Simulation summary

According to hybrid DFT (HSE06), tetragonal In$_{2}$LiPS$_{2}$ in I-4m2, No. 119 has a computed minimum direct band gap of 2.174 eV.
At the hybrid DFT (HSE06) level, monoclinic Ba$_{6}$S$_{5}$Te in C2/m, No. 12 (shear strain of +4.5% between the [001] and [010] directions) shows a computed minimum direct band gap of 2.902 eV.
According to evGW0@r2SCAN, kesterite copper zinc tin sulphide has a computed minimum direct band gap of 1.017 eV.
At the hybrid DFT (HSE06) level, triclinic Ge$_{4}$RuP$_{4}$ in P1, No. 1 (biaxial ε$_{∥}$ = +1.5%, (001) plane) shows a computed minimum direct band gap of 1.938 eV, an E$_{strain}$ of 5.832 meV per atom and a mean in-plane stress σ$_{∥}$ (positive = tensile) of 3.382 GPa.
At the hybrid DFT (HSE06) level, orthorhombic AlGaInP$_{3}$ in Pmm2, No. 25 shows a computed minimum direct band gap of 2.226 eV.
According to evGW0@r2SCAN, Mg2CdZnO4 in P-4m2 (at 4 GPa) has a computed minimum direct band gap of 3.547 eV.
At the DD-r2SCANH level, triclinic ZrNa$_{2}$Cs$_{2}$S$_{3}$Se in P1, No. 1 shows a computed minimum direct band gap of 5.407 eV.
At the hybrid DFT (HSE06) level, 33R-carborundum in R3m, No. 160 (biaxial ε$_{∥}$ = +3%, (0001) plane) shows a computed minimum direct band gap of 4.017 eV. In the lab, unstrained SiC (3C, F-43m) shows a smallest direct gap of 6.0 eV (298 K).
At the GW (G0W0 from r2SCAN) level, tetradymite-type Bi$_{2}$Te$_{2}$Se in R-3m, No. 166 (+1.5% axial strain in the [1-100] direction) shows a computed minimum direct band gap of 0.591 eV. Experiment gives Bi2Te2Se (R-3m) a band gap of 0.3 eV (n-type).
At the M06-2X level, wurtzite magnesium selenide shows a computed minimum direct band gap of 5.801 eV. Experimentally, MgSe (zincblende, F-43m) has a band gap of 4.0 eV.
At the hybrid DFT (HSE06) level, tetragonal Ga$_{2}$InSc$_{2}$N$_{5}$ in I4mm, No. 107 (keeping the Sc$_{2}$InAl$_{2}$N$_{5}$ lattice) shows a computed minimum direct band gap of 2.053 eV.
According to optB88-vdW, orthorhombic Pb$_{3}$GeS$_{3}$Se in Pmmm, No. 47 (keeping the SnPb$_{3}$S$_{3}$Se lattice) has a computed minimum direct band gap of 0.203 eV.